Simulation summary

[r2SCAN meta-GGA] hexagonal V3MnGa2N2 (P6_3/mmc, no. 194): atomic volume = 11.7 A^3/atom
[r2SCAN+rVV10] monoclinic AuVSe3 (C2/m, no. 12): atomic volume = 22.7 A^3/atom
[r2SCAN meta-GGA] MnIrAs (F-43m): atomic volume = 16.6 A^3/atom
[r2SCAN meta-GGA] monoclinic IrSiO4 (C2, no. 5): atomic volume = 11.4 A^3/atom